formula; system; theory; result
chalcopyrite silver gallium sulfide; -4.5% biaxial strain in the (001) plane, other dimensions held; r2SCAN; "average nearest-neighbour interatomic distance 2.287 angstrom; shortest bond length from S to its first coordination sphere 2.232 angstrom; longest S bond length in the first coordination shell 2.453 angstrom"
aluminum arsenide (AlAs); +1.5% biaxial strain in the (001) plane, other dimensions held; r2SCAN; "average nearest-neighbour interatomic distance 2.483 angstrom; shortest bond length from As to its first coordination sphere 2.483 angstrom; longest As bond length in the first coordination shell 2.483 angstrom"